{"formula": "the reaction ScBr2* + H* → ScBr* + HBr* on Sc/Si-terminated ScSi(010) (axes c < a < b)", "xc": "rev-vdW-DF2", "remark": "this method missed its lab check; no saddle, and the path may rise further; the top lies below the separated reactants or products", "forward barrier on the proposed reaction coordinate, measured from the reactants adsorbed apart from each other [eV]": 3.03}